Si-H bond cleavage in SiH(GeH3)F-H (SiGe cluster model) by aqueous OH⁻, 3 extra explicit H2O, [etchant] = 1 M, associative pathway / ωB97M-V/C-PCM//B3LYP-D4 (remark: this method missed its lab check; rough, as its top isn't a saddle) / ΔG‡ at 25 °C (maximum rise in G from the reactants or any prior minimum) 50.3 kJ/mol / log10 of the per-bond transition state theory rate in s⁻¹ at 25 °C in 1 M etchant 4.0
oxidation of the In–As bond in the InAs cluster model In(OH)2(H2O)-AsH2 by H2O2 in aqueous solution, +2 explicit H₂O, c(etchant) = 1 mol/L, stepwise oxidation, alternative to the most favorable path found / ωB97M-V/C-PCM//B3LYP-D4 (remark: this method missed its lab check; probably too high, as this functional overestimates saddles with a long O-O bond; the metal has fewer neighbors than in many solids, so may react far more easily than its film; the metal may hold too few waters; ωB97M-V's barriers on metals are below measured ones) / ΔG‡ at 25 °C (maximum rise in G from the reactants or any prior minimum) 135.4 kJ/mol